DFT results

a 6-atom Ta cluster on bare TiN(111), ending in Ti, unreacted with the surface / RPBE (remark: the same calculation in r2SCAN+rVV10 missed its lab check; a larger cell may hold a lower, longer shape; the slab's magnetism may be an artefact) / energy of the heaped or upright form less the flat-lying form -0.42 eV
Au_5 on bare Si(100)-p(2×2) with tilted (buckled) dimers, unreacted adsorbed state / rev-vdW-DF2 (remark: the same calculation in r2SCAN+rVV10 missed its lab check) / energy of the heaped or upright form less the flat-lying form 0.88 eV
W_5 cluster on α-Al2O3(0001) hydroxylated with 15.3 bridging OH per nm², unreacted adsorbed state / r2SCAN+rVV10 (remark: this method missed its lab check; may include a change of the surface itself; rests on an intact structure that is metastable against reacting with the surface) / energy of the heaped or upright form less the flat-lying form -4.41 eV
a 2-atom Rh cluster on a free monolayer of MoS2, with one top S in 16 missing, unreacted with the surface / HSE06+D3(BJ)//r2SCAN+rVV10 (remark: the same calculation in r2SCAN+rVV10 missed its lab check; only one of the forms has an atom in the vacancy; the program warned about an electronic state) / energy of the heaped or upright form less the flat-lying form 3.29 eV
Ti_6 cluster on α-cristobalite SiO2(101) functionalized with F at 4.9 per nm², unreacted adsorbed state / HSE06+D3(BJ)//r2SCAN+rVV10 (remark: the same calculation in r2SCAN+rVV10 missed its lab check; may include a change of the surface itself; an atom lies within the surface; rests on an intact structure that is metastable against reacting with the surface; the program warned about an electronic state; the flat form isn't level) / energy of the heaped or upright form less the flat-lying form -1.56 eV
Co_4 on clean Ta-terminated θ-TaN(0001), unreacted adsorbed state / RPBE (remark: the same calculation in r2SCAN+rVV10 missed its lab check; its magnetic state differs between methods) / energy of the heaped or upright form less the flat-lying form 1.61 eV
Rh_2/ML-MoTe2 (ML = monolayer), unreacted adsorbed state / HSE06+D3(BJ)//r2SCAN+rVV10 (remark: the same calculation in r2SCAN+rVV10 missed its lab check; an atom lies within the surface; a much lower form may have been missed) / energy of the heaped or upright form less the flat-lying form -1.28 eV
a 4-atom Sn cluster on bare AlN(10-10), unreacted with the surface / r2SCAN+rVV10 (remark: this method missed its lab check) / energy of the heaped or upright form less the flat-lying form 1.00 eV
6-atom indium cluster on oxygen-covered Ru(0001) (1/4 monolayer, hcp hollows, 2×2), unreacted adsorbed state / PBEsol (remark: the same calculation in r2SCAN+rVV10 missed its lab check; a larger cell may hold a lower, longer shape) / energy of the heaped or upright form less the flat-lying form 0.74 eV
In3/W(110), unreacted adsorbed state / PBEsol (remark: the same calculation in r2SCAN+rVV10 missed its lab check) / energy of the heaped or upright form less the flat-lying form 1.34 eV
a 4-atom Bi cluster on monolayer h-BN, unreacted with the surface / rev-vdW-DF2 (remark: the same calculation in r2SCAN+rVV10 missed its lab check) / energy of the heaped or upright form less the flat-lying form -1.66 eV
a 3-atom W cluster on monolayer WSe2, unreacted with the surface / r2SCAN+rVV10 (remark: this method missed its lab check) / energy of the heaped or upright form less the flat-lying form 0.09 eV